DFT results

a-InGaZnO4 cooled at a rate of 3 × 10¹² K/s, O atom (bonded to 3 In and 1 Ga; 3.10 Å from the defect) at an O vacancy holding two H (charge 0; as two H on metals; the missing O was bonded to 2 In and 1 Zn; nearest metals In at 2.0 Å, In at 2.1 Å, Zn at 2.2 Å, Ga at 2.9 Å and Zn at 3.3 Å) by r²SCAN (remark: not checked against measurements; a learned potential made the glass; with the core hole its sign may differ) => initial-state contribution to the O 1s binding energy shift from the average over O atoms in the defect-free film 0.27 eV, initial-state chemical shift of the O 1s XPS binding energy from the same atom's defect-free value 0.02 eV
a-SiO2 functionalized with OH at 4.1 groups/nm², C atom (in C12H31MoN4; bonded to 3 H and N; one of 4 alike) of reacted Mo(NtBu)2(NMe2)2 (turned into C12H31MoN4 (with H from the slab, on O)), adsorbed at an areal density of 0.34/nm² by HSE06 ΔSCF on r2SCAN+rVV10 geometries (remark: its lab check passed, but had no case like this; one small patch, and a learned potential made the glass; the surface is metastable, as it has a lower form; other products may be lower) => C 1s XPS binding energy referred to the vacuum level of the surface before adsorption and calibrated to a single measured peak 290.71 eV